Computed values

At the DFT (r2SCAN) level, an O atom (bonded to 2 In and 2 Zn; 3.48 Å from the defect) at an O vacancy holding one H (charge +1; as H on metal; the missing O was bonded to 2 In and 2 Zn; nearest metals Zn at 2.0 Å, In at 2.1 Å, Zn at 2.1 Å, In at 2.5 Å and Zn at 2.9 Å) in amorphous In-Zn-O with In:Zn = 1:2 (remark: such values missed their lab check; a learned potential made the glass; the sign means little, as η is near 1) shows a nuclear quadrupole coupling constant C_Q of ¹⁷O of -2.00 MHz and an asymmetry parameter η of the electric field gradient tensor of 0.96.
According to PBEsol ΔSCF on r2SCAN geometries, an O atom (bonded to 2 Hf at 1.90 to 1.95 Å with an angle of 140°; 2.5 Å from the defect's centre; 2.7 Å into the monoclinic HfO2(001) from the electrode's outer plane) at an O vacancy (1.9 Å into the monoclinic HfO2(001) from the electrode's outer plane) in a stack of TaN(001)/m-HfO₂(001)/TaN(001) stack (remark: atoms' shifts narrowly missed their lab check; one small model of the interface; the stack has a lower, rebuilt form; atoms move off their sites) has a change in the same atom's O 1s binding energy on introducing the defect of -0.31 eV, an O 1s binding-energy shift excluding final-state screening, vs. the same atom with no defect of -0.08 eV and a final-state (screening) contribution to the O 1s binding energy shift relative to the same atom in the defect-free structure of -0.23 eV.